Calculated properties

According to DFT-r2SCAN, Ca3Co2O6 (R-3c) has a mean atomic volume of 11 Å³ per atom.
At the an optimally tuned hybrid (PBE-based, with a spin-orbit correction) level, Cu2SiSe3 (Cc) shows a calculated difference between the minimum direct gap and the fundamental gap with the optimally tuned hybrid functional of 0.00 eV.
According to DFT-HSE06, CuHg2BS4 (I-4) has a lattice thermal conductivity along the a axis at room temperature from the Boltzmann transport equation with HSE06 of 1.19 W/(m K), a lattice contribution to the thermal conductivity along b at room temperature (Boltzmann transport, HSE06 hybrid functional) of 1.19 W/(m K), a κ$_L$,c (300 K, BTE, HSE06) of 0.94 W/(m K), a cutoff MFP giving half of the total lattice thermal conductivity at room temperature by the BTE with the HSE06 hybrid functional of 55.8 nm, a mean phonon thermal conductivity κ$_{ph}$ at room temperature for isotopically pure material (Boltzmann transport, HSE06) of 1.12 W/(m K) and a τ$_{4ph}$⁻¹/τ$_{tot}$⁻¹ for heat-carrying phonons at room temperature (HSE06, Boltzmann equation) of 23.9 %.
According to r²SCAN+rVV10, Sc3Ni4Ge4 (Immm) has a bulk modulus of 144 GPa.
According to DFT-PBEsol, YB$_6$ (yttrium hexaboride) (Pm$\bar{3}$m) has a shear modulus μ of 80 GPa and a Young's modulus of 208 GPa. In experiments on it, the Young's modulus is 383 GPa.
According to r²SCAN+rVV10, Pt$_2$Zn$_3$Sn$_2$ (P6$_3$/mmc) has a bulk modulus of 130 GPa.
At the DFT-r2SCAN level, Ni$_7$Cu (Fm$\bar{3}$m) shows a bulk modulus of 213 GPa.
According to PBEsol, harmonic, Hf$_8$Ni$_4$N (Imma) has a softest optical mode frequency at q = 0 in GGA-PBEsol (negative if unstable) of 33 cm^-1, a PBEsol maximum zone-center phonon frequency without the nonanalytic term of 547 cm^-1, a lowest cell-doubling zone-boundary phonon frequency from PBEsol (imaginary frequencies given as negative) of -19 cm^-1, a largest imaginary phonon frequency from PBEsol (shown as negative, 0 if none) of -19 cm^-1 and a PBEsol highest phonon frequency ω$_{max}$ of 548 cm^-1.
At the Boltzmann equation in the hybrid HSE06, with Y's mass set to 27 level, Y2HfO5 (Cmcm) (temperature: 300, grain: 20, mass of: Y, mass: 27.0) shows an average κ$_L$ at room temperature (HSE06 BTE, one element's mass modified) of 11.40 W/(m K), a lattice thermal conductivity along the most conductive direction at room temperature from the Boltzmann transport equation (HSE06, atomic mass of one element changed) of 13.40 W/(m K), a lattice thermal conductivity along the least conductive direction at room temperature (BTE, HSE06, atomic mass of one element changed) of 8.22 W/(m K), a lattice thermal conductivity anisotropy ratio κ$_{max}$/κ$_{min}$ at room temperature (BTE, HSE06, one element's mass changed) of 1.63, a mean lattice thermal conductivity κ$_l$ at room temperature from HSE06 Boltzmann transport, with all elements monoisotopic and one assigned a different mass of 11.44 W/(m K) and an average phonon linewidth-to-frequency ratio at room temperature from the HSE06 Boltzmann transport equation with the mass of one element altered of 1.49 %.
At the r²SCAN+rVV10 level, the MnP-type nickel germanide(101) surface (treated as non-magnetic) shows a workfunction of 5.0 eV.
According to r²SCAN+rVV10, LaInS$_3$ (Pnma) has a density ρ of 5.30 g/cm³, a decomposition energy ΔE$_d$ (compound minus competing phases) of 1 meV per atom and an E$_{coh}$ of 4.89 eV/atom. When LaInS3 (orthorhombic, Pbam) is measured, the density is 4.73 g/cm³ (directly measured density).
According to r²SCAN with independent particles and HSE06's gap, at long wavelengths, Mg2ZnTe3 (Cmc21) has a long-wavelength birefringence in the independent-particle approximation of 0.021 and an index of refraction n(λ → ∞) at the independent-particle level of 2.41.
At the Boltzmann equation in r²SCAN level, half-Heusler titanium cobalt antimonide shows an off-diagonal fraction κ$_{OD}$/κ$_L$ at room temperature (BTE, r2SCAN) of 0.00 %, a ratio of maximum to minimum directional lattice thermal conductivity at room temperature from the Boltzmann transport equation with the r2SCAN functional of 1.00, a worst-direction phonon thermal conductivity k$_{ph}$ at room temperature (Boltzmann transport, r2SCAN) of 24.97 W/(m K), a mean fractional phonon linewidth at room temperature from r²SCAN Boltzmann transport calculations of 0.40 % and a r²SCAN-calculated mean κ$_{ph}$ at room temperature of 24.97 W/(m K). In experiments on it, the thermal conductivity is 25 W/(m K) (half-Heusler, 323 K, undoped).
At the DFT-r2SCAN level, MnP-type ruthenium monophosphide shows a bulk modulus of 207 GPa.
At the r²SCAN+rVV10 level, CaZn$_2$F$_6$ (P$\bar{3}$1m) shows a density ρ of 4.11 g/cm³, a decomposition energy ΔE$_d$ (compound minus competing phases) of 24 meV per atom and an E$_{coh}$ of 4.36 eV/atom.
At the Boltzmann equation in r²SCAN+U level, InMoO4 (Cmmm) shows a coherence fraction κ$_C$/κ$_L$ at room temperature (r2SCAN+U, BTE) of 2.46 % and a mean relative phonon linewidth at room temperature (BTE, r2SCAN+U) of 2.34 %.